First-principles data

Calculations on cleavage of the lateral-edge Si-O bond of SiF-O at a corner of the Si6O9 prism cluster for SiO2, other corners H-terminated, by H3PO4 in aqueous solution (3 further explicit waters, etchant at 1 mol/L, associative path) with ωB97M-V/SMD//B3LYP-D4 (remark: this method missed its lab check) yield a Gibbs energy of the product complex relative to the separated reactants (25 °C) of 28.4 kJ/mol.

With ωB97M-V/C-PCM//B3LYP-D4, we obtain for Si nitride Si-N bond cleavage by OH⁻ (Si(OH)3-NHSi(NH2)3 cluster, aqueous phase) (3 further explicit waters, etchant at 1 mol/L, associative path) (remark: this method missed its lab check) a Gibbs energy of the product complex relative to the separated reactants (25 °C) of -36.5 kJ/mol.

Calculations on HF attack on cluster-modeled low-k organosilicate (SiF3-CH3) in water with Si-C bond rupture (3 further explicit waters, etchant at 1 mol/L, associative path) with DLPNO-CCSD(T)/CBS//B3LYP-D4 plus ωB97M-V/SMD solvation (remark: this method missed its lab check) yield a Gibbs energy of the product complex relative to the separated reactants (25 °C) of -77.7 kJ/mol.

With PBE0-D3(BJ)/SMD//B3LYP-D4, we obtain for Ga-O bond breaking by HF2⁻(aq) in Ga2O3 modeled as a GaCl2(H2O)-OGa(OH)2(H2O) cluster (3 further explicit waters, etchant at 1 mol/L, a path on which the metal first binds the new group) (remark: this method missed its lab check; includes the metal's uptake of water; the metal may hold too few waters; forms with a further bridge, which can be much lower, were left out) a Gibbs energy of the product complex relative to the separated reactants (25 °C) of -17.5 kJ/mol.